First-principles data

Compound; Symmetry; System; Method; Remark; Result
hafnium disilicide (HfSi2); Cmcm; free-standing (010) slab, 1.7 nm thick,, 11-atomic-layer slab, Si-terminated on both sides, unrelaxed spacing of 2.10 Å to the subsurface Hf layer; r²SCAN; not checked against measurements; "energy per atom relative to the bulk crystal at 0 K (excess atoms referenced to diamond-structure Si) 0.235 eV/atom; surface energy per nominal area at 0 K (excess atoms referenced to diamond-cubic Si) 1.98 J m-2"
CH3 on Si-terminated CoSi2(111) with 5.4 Co atoms per nm² preadsorbed; -; surface cell area 1.12 nm²; RPBE//rev-vdW-DF2; "the same calculation in rev-vdW-DF2 missed its lab check on clean surfaces; the program warned about an electronic state"; "adsorption energy E_ads (negative = bound) -1.61 eV; ΔΔE_ads vs. clean surface (positive = weaker binding) 0.28 eV"
(Sr, Ta) co-doped monoclinic ZrO2 (P21/c) with 6.25% Sr and 12.5% Ta on the cation sites; -; fully relaxed Zr26Ta4Sr2O64 supercell, one special quasi-random structure; LDA; not checked against measurements; "pseudocubic short-axis length 5.100 Å; middle pseudocubic lattice parameter 5.190 Å; longest edge of the pseudocubic cell 5.233 Å"
C2H4/NiSi2(111) (Si-terminated, Si precoverage 15.6 nm⁻²); -; surface cell area 1.15 nm²; rev-vdW-DF2; "the surface itself rearranges; the layer rearranges into a lower form than its reference"; "Bader charge on the adsorbate (net) -1.14 e; work function shift upon adsorption -0.42 eV; highest-frequency harmonic mode of the adsorbate 3014 cm⁻¹"
gaseous Li(OAc); -; name: (acetato)lithium; binary-encounter-Bethe (BEB) theory on G0W0 levels//ωB97X-D3(BJ); not checked against measurements; "total EI cross section (100 eV) 9.82 Å²; total EI cross section (200 eV) 8.11 Å²; total EI cross section (500 eV) 4.92 Å²; total EI cross section (1000 eV) 3.03 Å²"
monoclinic hafnium(IV) oxide; -; Sc incorporated on the Hf sublattice (ScHf), charge +1, spin 1, about C1 symmetry, nucleus: O with 3 Hf at 2.05 to 2.20 Å, 4.03 Å from the atom with the most spin; r²SCAN on HSE06 geometries; a lower, rearranged state exists; "¹⁷O quadrupole coupling constant -2.29 MHz; spin-up minus spin-down electron count in the atom's Voronoi cell 0.120 electrons"
the intermediate in the aqueous cleavage of the Ga-N bond of GaF2(H2O)-NHGa(OH)2(H2O) (a cluster model of GaN) by F⁻; -; "3 further explicit waters, etchant at 1 mol/L, a path on which the metal first binds the new group; at this point: with the bond whole and a new group other than water on the metal"; B3LYP-D4/C-PCM; -; internuclear distance of the scissile Ga–N bond to the leaving group 2.046 Å
rhombohedral lanthanum aluminium oxide; R-3c; vacancy–vacancy complex (VO–VO), q = 0; r²SCAN; such values missed their lab check; initial-state O 1s core-level binding-energy shift relative to the perfect crystal, averaged over 2 atoms 4.0 Å from the defect center 0.15 eV
gas-phase proton-transfer reaction SiH(CH3)(OCH3)2 + CH3OH → SiH(OCH3)3 + CH4; -; -; ωB97M-V//ωB97X-D3(BJ); -; "enthalpy of reaction at 298 K -114.7 kJ mol⁻¹; Gibbs free energy of reaction at 100 °C and 1 bar -105.3 kJ mol⁻¹; Gibbs free energy of reaction at 200 °C and 1 bar -101.9 kJ mol⁻¹; Gibbs free energy of reaction at 300 °C and 1 bar -98.3 kJ mol⁻¹; Gibbs free energy of reaction at 400 °C and 1 bar -94.6 kJ mol⁻¹"
Sr/Ge co-doped rocksalt GaN with 4.17% Sr and 4.17% Ge on the cation sites; -; fully relaxed Ga44Sr2Ge2N48 supercell, one special quasi-random structure; HSE06 on r²SCAN+rVV10 geometries; the same calculation in r2SCAN+rVV10 missed its lab check; relative energy (wurtzite phase = 0) 904.3 meV per formula unit
Al(iPr-amd)Cl2 on the Al-terminated NiAl(100) surface; -; iPr-amd: N,N'-diisopropylacetamidinate; rev-vdW-DF2; -; "shortest bond from adsorbate Al to surface Al 2.54 Å; minimum bond length from adsorbed-species carbon to surface aluminum 2.15 Å; minimum bond length from adsorbed-species nitrogen to surface aluminum 2.02 Å; minimum bond length from adsorbed-species chlorine to surface aluminum 2.33 Å; maximum C-C bond length within the adsorbate 1.54 Å; Al–N bond distance in the adsorbate 2.02 Å"
surface reaction NH3(ads) + Br(ads) → NH2(ads) + HBr(ads) on Si-terminated HfSi(210) (lattice parameters b < c < a); -; -; rev-vdW-DF2; a lower path, on which other bonds change too, may exist; "breaking N-H bond distance at the TS 2.16 Å; dTS(H-Br), forming bond 1.45 Å; ν_imag of the transition state (magnitude, slab frozen) 349 cm⁻¹; q_ads(TS), net Bader charge -0.65 e; zero-point vibrational energy correction to the forward reaction barrier -0.16 eV"